DFT results

We ran r2SCAN+D3(BJ) on a sheet of trigonal SSeSi (P3m1, No. 156) (5-layer slab) and found that its cleavage energy Ecl is 0.35 J/m².

When the (100) facet of tetragonal AsIn3Sb2 (I-4m2, No. 119) (4.6 Å slab) is calculated with PBE, the conduction band minimum below the vacuum level is 3.94 eV.